Computed values

| Formula | Space group | System | Functional | Remark | avg. dopant–NN distance (7 neighbors) [Å] |
|---|---|---|---|---|---|
| ZrAuInTe3 | P-1 | Zn_{In}, 1-in-6 replacement | DFT (PBEsol) | doubtful: a label or description may not fit the structure that was computed | 3.199 |